Calculated properties

## monoclinic Ba3In4Sn2 [C2/m]
r²SCAN results
interband ε_2 averaged over 800–2500 nm: 17

## Ca4Pt2Zn3 [C2/m]
r²SCAN results
abs. cross section per particle volume (small sphere in water, 400–700 nm): 34 μm²/μm³
abs. cross section per particle volume (small sphere in water, 700–1350 nm): 5.9 μm²/μm³

## monoclinic Rb3NpO4(OH)2·3H2O [C2/c]
r²SCAN results
hole mass 23° off the ab-plane normal: 11 mₑ
hole effective mass along the b axis: 25 mₑ
hole eff. mass (9° from [10−1]): 29 mₑ

## cubic Sc2IrPt [Fm-3m]
r²SCAN results
volume per atom: 17.1 Å^3/atom

## monoclinic FeTiF6 [C2]
r2SCAN+U results
ΔH_f: -3.23 eV/atom

## tetragonal K2MgMnF6 [P4/mmm]
HSE06 results
maximum absolute site-projected moment within Mn spheres: 4.20 μ_B

## hexagonal ZrCuGa [P63/mmc]
r²SCAN results
ħω_p: 3.18 eV
square root of the mean-square Fermi velocity: 5.40 ×10⁵ m/s
ρλ: 27.8 ×10⁻¹⁶ Ω m²
smallest intraband plasma frequency: 2.86 eV
highest plasma frequency ω_p in any direction: 3.33 eV
resistivity × MFP along the best axis: 25.6 ×10⁻¹⁶ Ω m²

## filled skutterudite NdFe4Sb12
r²SCAN results
shear modulus G: 60.0 GPa
Young's modulus: 143 GPa
Poisson's coefficient ν: 0.19
D_calc: 7.86 g/cm³
bulk modulus −V(∂P/∂V): 76.4 GPa
universal anisotropy index A^U: 0.28